Calculated properties

r2SCAN predicts that a substitutional C impurity at the B site paired with a substitutional C impurity at the N site (C_B–C_N) in hexagonal BN (at the measured lattice, charge 0) (remark: such values missed their lab check) has an initial-state N 1s core-level shift (CLS) in binding energy vs. pristine bulk, mean over 2 atoms 1.9 Å from the defect centre of 1.17 eV, an initial-state N 1s core-level shift (CLS) in binding energy vs. pristine bulk, mean over 2 atoms 2.6 Å from the defect centre of -0.10 eV, an initial-state N 1s core-level shift (CLS) in binding energy vs. pristine bulk, mean over 2 atoms 3.2 Å from the defect centre of -0.19 eV and a defect-induced change in the 1s binding energy of one nitrogen atom 3.6 Å from the center of the defect (initial-state model, relative to the perfect crystal) of 0.19 eV.